Computed values

Formula  Symmetry  Theory  Surface formation energy [J/m²]
FeIr2Be(111) surface  No. 225  r2SCAN  3.11